At the revPBE level, La₄Hf₃ZrO₁₄ (R-3m, No. 166) (remark: doubtful: it includes the strain energy of another functional's geometry) shows a mixing energy relative to La₂Zr₂O₇ and La₂Hf₂O₇ in the Fd-3m structure of 0.134 meV/atom. At the PBE+D3(BJ) level, Sb at the Se position (Sb_Se) (site 2 of 3) in In₃GaSe₃S (P3m1, No. 156) (under -1.5% of biaxial strain in the (0001) plane (on the ordered crystal's own axes), 16.7% Sb) shows a cell length a of 3.867 Å, a c of 16.77 Å, an average distance from the impurity site to the 3 nearest atoms of 2.754 Å and a lattice volume change on a per-atom basis of 1.033 %. According to r²SCAN, the neutral Yb vacancy (V_Yb) in CrB-type YbSi (32-atom cell, Yb-rich) (remark: doubtful) has an energy of formation of 2.8 eV. At the r²SCAN level, the (001) face of body-centered cubic Ta (11.5 Å film) shows a work function of 3.8 eV. In experiments on it, the work function is 4.15 eV (single crystal, (001) face).